{"formula": "SrNi₂Al₉", "sg": "#191", "xc": "r²SCAN", "quadrupole coupling size (Ni) [MHz]": 7.68, "highest NQR line (Ni) [MHz]": 3.84}
{"formula": "RbSrCl₃", "sg": "#62", "xc": "r2SCAN+rVV10", "formation energy [eV/atom]": -2.66}
{"formula": "Ni₂Au₃Zn₄", "sg": "#12", "xc": "r²SCAN", "field gradient Vzz (Ni) [×10²¹ V/m²]": 2.47, "field gradient's asymmetry (Ni)": 0.21, "quadrupole coupling size (Ni) [MHz]": 9.69, "highest NQR line (Ni) [MHz]": 4.88}
{"formula": "AlReCl₈", "sg": "#63", "xc": "r2SCAN+rVV10", "electrons per atom (filled shells, Al 3p)": 1.5, "electrons per atom (filled shells, Re 5d)": 4.9, "band centre from the valence band top (filled shells, Re 5d) [eV]": -4.17, "electrons per atom (filled shells, Cl 3p)": 5.3, "band centre from the valence band top (filled shells, Cl 3p) [eV]": -3.11}
{"formula": "Ca₄Au₃Bi", "sg": "#139", "xc": "r²SCAN", "absorption of a small sphere in water (400 to 700 nm) [μm²/μm³]": 31, "absorption of a small sphere in water (700 to 1350 nm) [μm²/μm³]": 5.1}
{"formula": "HfPd₅In₂", "sg": "#139", "xc": "r²SCAN", "volume [Å³/atom]": 16.6}
{"formula": "LaP₃O₉·3H₂O", "sg": "#174", "xc": "r²SCAN", "bulk modulus [GPa]": 43}
{"formula": "Ca₂Au₂Zn", "sg": "#71", "xc": "r²SCAN", "volume [Å³/atom]": 22.9}
{"formula": "BaFeGa3", "sg": "Pm-3m", "xc": "r²SCAN", "bulk modulus [GPa]": 62}
{"formula": "KMgPO4·6H2O", "sg": "Pmn21", "xc": "r2SCAN+rVV10", "mean Bader basin volume (K) [Å³]": 22.7, "mean Bader basin volume (Mg) [Å³]": 4.7, "mean Bader basin volume (H) [Å³]": 1.5, "mean Bader basin volume (P) [Å³]": 2.8, "mean Bader basin volume (O) [Å³]": 17.7}
{"formula": "Na₂NpVO₆", "sg": "#12", "xc": "r2SCAN+U", "volume [Å³/atom]": 12.1}
{"formula": "HfRhPdPt", "sg": "Pmmm", "xc": "r²SCAN", "volume [Å³/atom]": 15.6}